Crystal	Symmetry	Method	Bulk modulus B [GPa]
ScSi4B18C	C2/m	r2SCAN	184